Computed values

* SnSi6C (space group P-42m), +2.4% (001) biaxial strain, out-of-plane dimension fixed: hybrid DFT (HSE06) strain energy 15.28 meV per atom, average in-plane normal stress (+ tensile, − compressive) 5.265 GPa